DFT results

trigonal Pt2Cu7 in P-31m by PBEsol → bulk modulus B_0 194 GPa
TaWS2Te2 in P3m1, -1.2% biaxial strain in the (0001) plane by r2SCAN+D3(BJ) → a 3.341 Å, length of lattice vector c 26.77 Å, ρ 8.778 g/cm3, nearest-neighbor distance averaged over all atoms 2.574 Å, shortest S–neighbor distance in the first coordination shell 2.422 Å, longest S–X distance (X = first-shell neighbor) 2.448 Å
orthorhombic SrAg3 in Pmmn by r2SCAN+SOC → D(E) averaged from about 0.2 eV below to about 0.2 eV above E_F 0.356 states/eV per atom, relative energy E_rel (reference: R-3m structure) -0.83 meV/atom
monoclinic C7H4Br2O in P2_1/m, (010) biaxial strain, ε_∥ = +3%, ε_⊥ = 0 by DD-RSH-CAM → calculated VBM–CBM gap 4.28 eV